| Formula | Space group | Method | Result |
|---|---|---|---|
| Al7ScO12 | R-3 | r2SCAN | bulk modulus B_0 245 GPa |
| film of rock-salt MgO(100) on scheelite-type ZrGeO4(112), coincidence cell 2 | - | r2SCAN+rVV10 | work of separation (WoS) 1.43 J/m^2; minimum atom–atom distance between film and substrate 1.93 Å; interface dipole potential step ΔV -1.35 eV |